Calculated properties

| Crystal | Space group | System | Method | Remark | Result |
|---|---|---|---|---|---|
| HfZrO4 | Pc | interstitial O, polar orthorhombic phase, Hf and Zr in alternate (001) planes, charge +1, spin 1/2, about C1 symmetry, nucleus: O with 2 Hf at 2.06 to 2.16 Å and 1 Zr at 2.14 Å, 2.54 Å from the atom with the most spin | DFT-HSE06 | this charge is never the stable one | p-projected spin magnetization within the atom's PAW sphere 0.030 electrons |
| wurtzite CdS | P63mc | interstitial Cu, with the pure elements as reservoirs | r²SCAN+rVV10 with HSE06 band edges | a lower state may be missing; not checked against measurements | formation energy (EF = Eg/2) 0.66 eV; energetically most favorable charge state, Fermi level halfway between VBM and CBM 1 e |
| aqueous oxidation of the Si-P bond of SiH2(OH)-PH2 (a cluster model of phosphorus-doped silicon) by peracetic acid | - | 3 additional explicit water molecules, 1 M etchant, stepwise oxidation | LC-ωPBE-D3(BJ)/SMD//B3LYP-D4 | this method missed its lab check; the change with temperature is unreliable; B3LYP-D4 and ωB97M-V disagree, so the saddle may be misplaced | base-10 logarithm of the per-bond Eyring rate in s⁻¹ at 80 °C and an etchant concentration of 1 mol L⁻¹ -4.8 |
| (0001) surface of β-Si3N4 with NH2 and NH coverages of 6.0 and 6.0 nm⁻² | - | surface N atom (bonded to 2 H and Si, and to C of the adsorbate; donating 2 H bonds to N; 0.1 Å below the adsorbate-free surface's top heavy atom) beside intact adsorbed hexafluoroacetylacetone (enol), adsorbate coverage of 0.67 per nm² | HSE06 ΔSCF on r²SCAN+rVV10 geometries | its lab check passed, but had no case like this; at best metastable, as a reacted form is lower | N 1s binding energy (referenced to the vacuum level of the adsorbate-free surface, calibrated to one measured line) 403.98 eV; nitrogen 1s core-electron binding energy shift (ΔCEBE) from the same level in the substrate 3.55 eV |
| the gas-phase dissociative electron attachment e⁻ + SiPh(OMe)3 → SiPh(OMe)2 + OCH3⁻ | - | - | r²SCAN-D4//ωB97X-D3(BJ) | not checked against measurements | Eth (thermochemical, 0 K) 3.50 eV |
| the gas-phase dissociation GeCl3(NC4H8) → GeCl2(NC4H8) + Cl | - | ligand: pyrrolidino | r²SCAN-D4//ωB97X-D3(BJ) | not checked against measurements | BDE(0 K) 3.66 eV |
| gaseous n-C4H10 | - | name: butane | ωB97X-D3(BJ) | - | length of the C–H bond 1.103 Å; C–C bond length 1.528 Å |
| bare cobalt(0001) | - | reaction Ru(EtCp)2 → Ru(EtCp)* + EtCp* (Ru(EtCp)2 = bis(ethylcyclopentadienyl)ruthenium) at a full inhibitor layer of acetylacetone (enol) (bound by Hacac → C5H7O2* + ½ H2; 2.7 per nm²), supercell area 1.47 nm², p_gas = 10 Pa | transition-state theory on rev-vdW-DF2//r²SCAN+rVV10 | not checked against measurements; from a constrained structure, not a true saddle; the final products' energy is unknown; with estimated vibrations | log10 of the site-normalised net rate (s⁻¹) at 150 °C, parallel reactions not considered -54.0; log10 of the site-normalised net rate (s⁻¹) at 250 °C, parallel reactions not considered -43.9; log10 of the site-normalised net rate (s⁻¹) at 350 °C, parallel reactions not considered -37.1 |
| bilayer of H-WSTe (S-W-Te from the bottom) on WSe2 sliding from AbA BaB to AbA CbC stacking | - | atomic planes listed from the bottom, A/B/C for anions, layers strained to share one in-plane unit cell | DFT (LDA) | not checked against measurements; the LDA lacks long-range dispersion | interlayer adhesion energy in AbA BaB stacking 13.17 meV Å⁻² |
| non-crystalline In–Ga–Zn oxide with [In]:[Ga]:[Zn] = 1:3:6 | - | Zn atom (bonded to 4 O; 2.64 Å from the defect) at interstitial H (charge +1; as a hydroxyl; nearest metals Zn at 2.4 Å, Zn at 2.5 Å, Zn at 2.5 Å, Zn at 2.6 Å and Ga at 2.8 Å) | HSE06 on r²SCAN geometries | such values missed their lab check; a learned potential made the glass | ⁶⁷Zn NQCC (C_Q) 29.0 MHz |
| gaseous GaMe(OSiH3) | - | name: methyl(siloxo)gallium | ωB97M-V//ωB97X-D3(BJ) | not checked against measurements | IP_vert 7.87 eV; first adiabatic ionization energy 6.62 eV; vertical first electron affinity 1.25 eV; adiabatic electron affinity EA_ad 1.74 eV; vertical photodetachment energy of the anion 2.09 eV |
| ZrO2 in the polar orthorhombic Pca2_1 structure with Al replacing 12.5% and Ti replacing 6.25% of the cations, charge-balanced by vacancies on 3.12% of the O sites | - | 0 GPa, Zr26Al4Ti2O62 quasirandom supercell, single configuration, single domain, 1-axis on the long axis, 3-axis on the polarization vector as defined from cubic fluorite | DFT-PBEsol | not checked against measurements | piezoelectric strain coefficient d33,f of a laterally clamped film, along c -6.39 pm/V |
| monoclinic ZrO2 | P21/c | interstitial H next to interstitial H, charge -1, spin 1/2, about C1 symmetry, nucleus: O with 4 Zr at 2.15 to 2.28 Å, 2.16 Å from the atom with the most spin | DFT-HSE06 | this charge is never the stable one | ¹⁷O A-tensor eigenvalue of smallest magnitude 6.19 MHz; principal component of A(¹⁷O) with the second-largest magnitude 8.48 MHz; largest-magnitude principal value of the ¹⁷O hyperfine tensor -11.6 MHz; A_iso^core(¹⁷O) 3.05 MHz |
| methyl-functionalized amorphous SiO2 (model of SiOCH) with 2.8 Si-CH3/nm² and 1.4 OH/nm² | - | reaction C8H18O3P* + H* → OctPO3H2 at a full inhibitor layer of octylphosphonic acid (bound by OctPO3H2 + OH* → PC8H18O3* + H2O; 0.7 per nm²), 1.45 nm² supercell | r²SCAN+rVV10 | this method missed its lab check on layers' densities and losses; crowded by its periodic images; one patch of a glass that a learned potential made; the products lie above the transition state; the saddle may be that of another motion; the slab may have a lower form | Ea 0.95 eV |
| gas-phase reaction GeMe3F → GeMe3 + F | - | - | a collision-limit estimate on CCSD(T)//PBE0-D3(BJ) | not checked against measurements | upper-bound log10 k(p→∞) at 200 °C, with k in s⁻¹ -44.5; upper-bound log10 k(p→∞) at 300 °C, with k in s⁻¹ -33.7; upper-bound log10 k(p→∞) at 400 °C, with k in s⁻¹ -26.2 |
| gas-phase reaction MgCl(SH) → MgCl + SH | - | - | a collision-limit estimate on CCSD(T)//PBE0-D3(BJ) | not checked against measurements | upper-bound log10 k(p→∞) at 200 °C, with k in s⁻¹ -21.2; upper-bound log10 k(p→∞) at 300 °C, with k in s⁻¹ -14.6; upper-bound log10 k(p→∞) at 400 °C, with k in s⁻¹ -9.9 |